DFT results

[HSE06] MgO (Fm-3m), Ga on Mg's site next to N on O's site, charge -1, spin 1/2, about C4v symmetry, nucleus: Mg with 6 O at 2.02 to 2.11 Å, 4.24 Å from the atom with the most spin, mean of 4 alike (remark: this charge is never the stable one): C_Q(²⁵Mg) = -4.19 MHz, EFG asymmetry (V_xx − V_yy)/V_zz = 0.01, site spin magnetisation (Voronoi-cell integration) = 0.008 electrons, integrated s spin density inside the atomic PAW sphere = 0.003 electrons, p-orbital spin population in the atom's PAW sphere = 0.001 electrons